* orthorhombic In<sub>4</sub>Ga<sub>2</sub>P<sub>3</sub>Sb<sub>3</sub> in Pmm2, #25: GGA-PBEsol lattice constant a 4.253 Å, lattice constant b 4.303 Å, lattice constant c 18.25 Å
* tetragonal NaSn<sub>5</sub> intermetallic in P-42<sub>1</sub>m, #113, indium substitutional on sodium, 1-in-4 replacement: r²SCAN (remark: doubtful: the k-mesh, or the interpolation on it, may be too coarse) lattice constant a 6.364 Å, lattice constant c 8.966 Å
* stannite-type Cu<sub>2</sub>CdSnTe<sub>4</sub>: r²SCAN lattice constant a 6.255 Å, lattice constant c 12.38 Å; vs observed: a = 6.196 Å (tetragonal)
* monoclinic Sr<sub>2</sub>MgB<sub>2</sub>S<sub>6</sub> in C2/m, #12, nitrogen substitutional on sulfur (3-fold site), 1-in-18 replacement: GGA-PBEsol lattice constant a 10.78 Å, lattice constant b 6.335 Å, lattice constant c 7.369 Å, mean distance from the doped site to its nearest neighbour 1.374 Å, change in volume per atom -0.900 %
* monoclinic Pb<sub>4</sub>S<sub>2</sub>SeTe in P2/m, #10: GGA-PBE lattice constant a 7.594 Å, lattice constant b 4.385 Å, lattice constant c 7.598 Å
* tetragonal tungsten chromium oxide (WCrO<sub>4</sub>) in P-42<sub>1</sub>m, #113: GGA-PBEsol lattice constant a 4.688 Å, lattice constant c 5.542 Å
* hexagonal NbMoSe<sub>2</sub>Te<sub>2</sub> in P-6m2, #187, tantalum substitutional on niobium, 1-in-4 replacement: r2SCAN+rVV10 lattice constant a 3.509 Å, lattice constant c 13.40 Å, mean distance from the doped site to its 6 nearest neighbours 2.596 Å, change in volume per atom 0.181 %
* SnSSe in C2, Ti substituting for Sn (next to 2 S and 4 Se), 1 in 8: r²SCAN lattice constant a 12.97 Å, lattice constant b 7.530 Å, lattice constant c 7.486 Å, mean distance from the doped site to its 6 nearest neighbours 2.572 Å, change in volume per atom -1.669 %
* HfZr3N4 in I4/mmm: GGA-PBE lattice constant a 4.582 Å, lattice constant c 9.159 Å
* orthorhombic SrSi<sub>6</sub>N<sub>8</sub> in Imm2, #44, carbon substitutional on nitrogen (site 1 of 3), doped with 12.5% carbon: GGA-PBEsol lattice constant a 7.791 Å, lattice constant b 9.522 Å, lattice constant c 4.842 Å, mean distance from the doped site to its 2 nearest neighbours 1.790 Å, change in volume per atom 1.728 %
* tetragonal CuO (copper(II) oxide) in P4<sub>2</sub>/mmc, #131: GGA-PBEsol lattice constant a 2.898 Å, lattice constant c 5.101 Å, density 6.167 g/cm³, mean distance to the nearest neighbour 1.930 Å, shortest distance between two atoms 1.930 Å; vs observed: CuO (C2/c): density = 6.4 g/cm³ (293 to 298 K)
* tetragonal Hf<sub>3</sub>TiCN<sub>3</sub> in P4mm, #99: GGA-PBE lattice constant a 3.192 Å, lattice constant c 9.001 Å, density 11.54 g/cm³, mean distance to the nearest neighbour 2.192 Å, shortest distance between two atoms 2.140 Å
* hexagonal SnWS<sub>2</sub>Se<sub>2</sub> in P-6m2, #187: rVV10 lattice constant a 3.241 Å, lattice constant c 14.65 Å, density 6.536 g/cm³, mean distance to the nearest neighbour 2.783 Å, mean distance from W to its 6 nearest neighbours 2.446 Å, mean distance from Sn to its 6 nearest neighbours 3.119 Å
* A15 Nb<sub>3</sub>Pb, gallium substitutional on lead, 1-in-8 replacement: r²SCAN lattice constant a 5.329 Å, mean distance from the doped site to its 12 nearest neighbours 2.879 Å, change in volume per atom -1.180 %
* Cu2ZnO4 in Fddd, Cd substituting for Cu, 1 in 8: GGA-PBE lattice constant a 7.930 Å, lattice constant b 7.946 Å, lattice constant c 10.53 Å, mean distance from the doped site to its 4 nearest neighbours 2.176 Å, change in volume per atom 1.386 %
* orthorhombic NbN (niobium mononitride) in Amm2, #38, tantalum substitutional on niobium, biaxial ε<sub>∥</sub> = -1.2% on (10-10), 25% Ta: GGA-PBE lattice constant a 2.846 Å, lattice constant b 2.924 Å, lattice constant c 5.161 Å, mean distance from the doped site to its 6 nearest neighbours 2.214 Å, change in volume per atom -0.044 %